Computed values

We ran r2SCAN on monoclinic FrNp3O9 (space group P2/m, #10) and found that its computed band gap E_g is 0.00 eV.
When monoclinic FeCo3B4 (space group Pm, #6) is calculated with r2SCAN, the (ρλ)_max (worst transport axis) is 37.4 ×10⁻¹⁶ Ω m² and the spin polarization P of the electric current is -81 %.
When Hf3TaFe8 (space group R3m) is calculated with r2SCAN, the heat of formation is -0.21 eV per atom.
When La2Ni4Zn5 (space group Fmmm) is calculated with r2SCAN, the average Bader charge of La is 1.41 e, the average Bader charge of Ni is -0.55 e and the average Bader charge of Zn is -0.13 e.